{"formula": "Zr7NbC8", "sg": "Fm-3m", "xc": "r²SCAN", "shear modulus μ [GPa]": 183, "Young's modulus E [GPa]": 438}
{"formula": "Os₃Hf₃GeSb₂", "sg": "P6̄2m", "xc": "r²SCAN", "shear modulus μ [GPa]": 80, "Young's modulus E [GPa]": 212}